PBE run on Si5C (space group I-4m2), (100) surface, 3.6 Å film, hydrogen-capped finished: ionization potential = 4.35 eV
MACE-MPA-0 (machine-learned potential) run on rock-salt ScN (space group Fm-3m), (110) surface, 6.3 Å film finished: surface energy = 2.27 J/m²
PBEsol run on Pd4Al3Ge (space group R3), Sb_Ge defect, site fraction 1/4 (remark: doubtful) finished: density of states within about 0.4 eV of the Fermi level = 0.264 states/eV per atom
PET-MAD-S 1.6 (machine-learned potential) run on NbRu2Al (space group P4/mmm) finished: bulk modulus = 207 GPa
PBE run on Pb3S2Se (space group Imm2), (100)-oriented surface, 6.5 Å thick finished: surface energy = 0.49 J/m²
r²SCAN run on Ta6In5 (space group P63/mmc), V_In^0 defect (next to 2 In and 6 Ta), 44-atom host supercell (remark: doubtful: the average over energy may be far from the value at the Fermi level itself, and can even change the other way) finished: density of states within about 0.4 eV of the Fermi level = 0.503 states/eV per atom
PBE run on Co2B (space group I4/mcm), (101) surface, 8.1 Å film finished: mean distance to the nearest neighbour = 2.060 Å, distance between the film's outermost nuclei = 6.814 Å, shortest distance between two atoms = 2.007 Å
PBEsol run on rutile vanadium dioxide (space group P42/mnm), H_i^0 defect, 24-atom host supercell, O-rich regime finished: defect formation energy = -0.33 eV
r²SCAN run on GeSi9 (space group Cm), Ge_Si^0 defect (site 2 of 9), 30-atom host supercell finished: mean outward shift of the defect site's first shell of neighbours = 0.034 Å, largest shift of a host atom = 0.034 Å
r²SCAN run on Sr2MgH6, (10-10) film, about 9 Å thick (on the ordered crystal's own axes), with I for the outermost H finished: ionization potential = 5.45 eV
PBE run on scandium aluminate (space group R3c), (11-20)-oriented surface, 5.1 Å thick finished: ionization potential = 6.42 eV
PBE+D3(BJ) run on NbWSSe3 (space group P3m1), Bi_Se defect (site 1 of 3), site fraction 1/12 finished: substitution energy = 1.46 eV
PW91 run on NbMoN2 (space group P-6m2) (remark: doubtful: it includes the strain energy of another functional's geometry) finished: energy of formation = -0.84 eV per atom
PET-OMat-S (machine-learned potential) run on Fe2PtNi9 (space group P-3m1) finished: lowest optical phonon at the zone centre (negative if imaginary) = 98.68 cm⁻¹
LDA run on HfSn2Te3Se3, free-standing 2D crystal (remark: doubtful: it includes the strain energy of another functional's geometry) finished: energy of formation = -0.40 eV per atom
PBE run on MnZn (space group Pm-3m), (110)-oriented surface, 4.2 Å thick (remark: doubtful: it includes the strain energy of another functional's geometry) finished: surface energy = 1.45 J/m²
PBEsol run on Zr3CN (space group R-3), (0001)-oriented surface, 10.5 Å thick finished: surface energy = 2.98 J/m²
PBEsol run on PtSeTe (space group P-3m1), (10-10) surface, 17.0 Å film finished: surface energy = 0.76 J/m²
PBE run on molybdenum (space group Im-3m), (111)-oriented surface, 5.4 Å thick (remark: doubtful: it includes the strain energy of another functional's geometry) finished: surface energy = 3.11 J/m² [experimental value: Mo (Im-3m): mean surface energy = 1.96 J/m² (solid at melting point)]
LDA run on TiSSe (space group P3m1), free-standing 2D crystal, 3 layers thick finished: density of states within about 0.2 eV of the Fermi level = 0.246 states/eV per atom
rVV10 run on nickel monosilicide (space group Pmmn), (001)-oriented surface, 4.7 Å thick (remark: doubtful) finished: density of states within about 0.2 eV of the Fermi level = 0.351 states/eV per atom
PBE run on Ge4SnSiN8 (space group R3m) finished: mean electron mass = 0.24 electron masses
LDA run on cubic potassium hexafluorosilicate (space group Fm-3m), V_K^0 defect, relative to the pure elements, supercell of 36 atoms (remark: doubtful: it includes the strain energy of another functional's geometry) finished: defect formation energy = 7.53 eV
LDA run on AgCuNiSn (space group Pmn21), (100) surface, 8.9 Å film (remark: doubtful: it includes the strain energy of another functional's geometry) finished: surface energy = 1.30 J/m²
PBE+D3(BJ) run on TaNbSSe3 (space group P3m1), Sb_Ta defect, site fraction 1/4 finished: lattice constant a = 3.453 Å, lattice constant c = 12.15 Å, mean distance from the doped site to its 6 nearest neighbours = 2.759 Å, change in volume per atom = 3.964 %
r²SCAN run on tetragonal SrHfO3 (space group I4/mcm), Bi substituting for Sr, 1 in 8 finished: substitution energy = 6.91 eV
PBE run on InGaAl2Sb4 (space group P222), Cd substituting for Al (6-fold site), 1 in 8 finished: density of states within about 0.4 eV of the Fermi level = 0.367 states/eV per atom
PBE+D3 run on In2GaP3 (space group I-4m2), (100) surface, 8.2 Å film (remark: doubtful: it includes the strain energy of another functional's geometry) finished: surface energy = 0.79 J/m²
RPBE run on Cd2SSe (space group P4/mmm), (110)-oriented surface, 8.2 Å thick finished: work function = 4.89 eV
PBEsol run on HgTe (space group F-43m), Al substituting for Hg, 1 in 16 finished: theoretical gap between filled and empty levels = 0.000 eV
PBEsol run on Fe2Co (space group Fmmm) finished: net moment = 2.22 μB per atom
LDA run on BiSb3Se3Te3 (space group Cm), V_Sb^0 defect (site 1 of 3), 30-atom host supercell (remark: doubtful) finished: net spin moment of the cell = 0.000 μB, largest spin moment on one atom = 0.000 μB